Computed values

Task: estimate the r2SCAN+rVV10 result for LiAgSnBr4 [Imma].
Answer: energy above hull (E_hull) 45 meV atom⁻¹, atomization energy per atom 2.96 eV/atom, theoretical density 4.58 g/cm3 and ΔEf with SOC -0.924 eV/atom

Q: What does r2SCAN+rVV10 give for Rb2TiSe3 [Cmcm]?
A: The energy above hull (E_hull) is 0.0 meV atom⁻¹, the atomization energy per atom is 3.91 eV/atom and the theoretical density is 4.01 g/cm3.